Simulation summary

compound	symmetry	method	remark	ΔEf [eV/atom]
HfSi4Ta3	Pmma, no. 51	MACE-MPA-0 (machine-learned potential)	-	-0.28
Cu2HfHgS4	I-42m, no. 121	LDA	doubtful: it includes the strain energy of another functional's geometry	-0.73
Pt6AgZn	P4/mmm	PBE	doubtful: it includes the strain energy of another functional's geometry	-0.13
Al2As6Ga3In	P3m1, no. 156	PET-OMAD-S (machine-learned potential)	-	-0.31
Ge3Sb4	Fd-3m, no. 227	PET-OMAD-S (machine-learned potential)	-	0.32
CdLuSn	F-43m, no. 216	PBE	-	-0.13
HfTaC2	R-3m	optB88-vdW	doubtful: it includes the strain energy of another functional's geometry	-0.93
SeTe3Zn4	P-43m, no. 215	r²SCAN+D3(BJ)	doubtful: it includes the strain energy of another functional's geometry	-0.58
GePt6Si2	P-62m, no. 189	PET-OMat-S (machine-learned potential)	-	-0.52
BFeNi	Fmmm, no. 69	PBE	-	-0.25
Sr2HgH6	I4/mmm	r2SCAN	-	-0.29
Bi2Ni3Sn2	Cm, no. 8	PBE	-	0.02
AlGaInN3	Cm, no. 8	SCAN	doubtful: it includes the strain energy of another functional's geometry	-0.72
AgF6MnV	C2, no. 5	PBE+U	-	-2.70
La2YLuO6	P3m1	PBE	doubtful: it includes the strain energy of another functional's geometry	-3.38
Hf2N6NbTa3	P-6m2, no. 187	SevenNet-l3i5 (machine-learned potential)	-	-1.34
BiS3Sb	C2/m, no. 12	PBE	doubtful: it includes the strain energy of another functional's geometry	-0.26
FeNO2Sr	P4/mmm, no. 123	PBE	-	-1.20
Tb3Ni3As4	I-43d	PBE	-	-0.91
AlCdInTe4	I-4, no. 82	WC	doubtful: it includes the strain energy of another functional's geometry	-0.36
C5GeSi4	I-4m2, no. 119	PBEsol	-	-0.14
Al2Ga2GdNi	Cmcm, no. 63	PBE+U	-	-0.56
Ag2Fe3Na4O6	C2/c, no. 15	PBE+U	-	-1.22
Al2BGa3N6	Cm, no. 8	rSCAN	doubtful: it includes the strain energy of another functional's geometry	-0.88
C3Ge2NbSi4	P3m1, no. 156	SCAN	doubtful: it includes the strain energy of another functional's geometry	0.10
AlGaIn2P4	R3m, no. 160	LDA	doubtful: it includes the strain energy of another functional's geometry	-0.31
LiCaAlF6 (LiCAF)	P-31c, no. 163	PBE	-	-3.57
O6ScSn2Ta	Pmm2, no. 25	revTPSS	doubtful: it includes the strain energy of another functional's geometry	-2.33
Pb2SSe	R-3m, no. 166	revTPSS	doubtful: it includes the strain energy of another functional's geometry	-0.55
BaY2Ni2O7	I4/mmm	PBE+U	-	-2.58
CdHg2Te6Zn3	Cm, no. 8	PBE+D3(BJ)	doubtful: it includes the strain energy of another functional's geometry	-0.27
Ru7Pt	Im-3m	PBEsol	-	0.63